Calculated properties

crystal	space group	case	method	result
Ga4Ca3Si2	C2/m	uniaxial strain ε = +1% along [100]	r²SCAN	longest Ga bond length in the first coordination shell 2.415 Å; average lateral strain -0.174 %
Ga5InAl2As7Sb	Pm	uniaxial strain ε = -1% along [001]	r²SCAN	longest Ga bond length in the first coordination shell 2.506 Å; average lateral strain 0.204 %
GaInSc3N5	Imm2	(001)-plane biaxial strain: -1.5%	HSE	longest Ga bond length in the first coordination shell 2.226 Å; ε_zz (z normal to the (001) plane) 0.800 %
Sc3GaAl4N8	Cm	+1% biaxial strain in the (010) plane	HSE	longest Ga bond length in the first coordination shell 2.040 Å; ε_zz (z normal to the (010) plane) -0.754 %
GaBr2I	C2/m	at 4 GPa	r2SCAN+D3(BJ)	longest Ga bond length in the first coordination shell 2.452 Å; relative volume change -19.89 %
GaFeI6	Cm	at 1 GPa	HSE06+D3	longest Ga bond length in the first coordination shell 2.653 Å; relative volume change -13.61 %
Cr2GaNaO8	C2/m	(100)-plane biaxial strain: +1.2%	HSE	longest Ga bond length in the first coordination shell 1.982 Å; ε_zz (z normal to the (100) plane) -0.812 %
ordered In0.4Ga0.6P	Imm2	(100)-plane biaxial strain: +0.8%	HSE	longest Ga bond length in the first coordination shell 2.414 Å; ε_zz (z normal to the (100) plane) -0.451 %
AlGa2InAs4	Pm	uniaxial strain ε = -0.75% along [100]	r²SCAN	longest Ga bond length in the first coordination shell 2.504 Å
GaCe	Cmcm	(001)-plane biaxial strain: +2%	GGA-PBEsol	longest Ga bond length in the first coordination shell 2.577 Å; ε_zz (z normal to the (001) plane) -1.446 %
GaIn4P3As2	Imm2	(001)-plane biaxial strain: -1%	HSE	longest Ga bond length in the first coordination shell 2.442 Å; ε_zz (z normal to the (001) plane) 1.095 %
AlGaPAs	Pmm2	at 1.5 GPa	GGA-PBEsol	longest Ga bond length in the first coordination shell 2.422 Å; relative volume change -1.827 %
Sb2Ga2SSe5	Cm	uniaxial strain ε = +1.5% along [001]	HSE06+D3	longest Ga bond length in the first coordination shell 2.631 Å; average lateral strain -0.265 %